Q: What does LDA on PBEsol geometries give for a random distribution of aluminum vacancies in RuAl (ruthenium aluminide) [#221] (12% Al-site defects, equivalent to 6.1 in every 100 lattice sites, spins initialized ferromagnetically) (remark: relaxed without spin)?
A: The average local moment magnitude is 0.00 Bohr magnetons and the maximum magnitude of the on-site magnetic moment is 0.00 Bohr magnetons.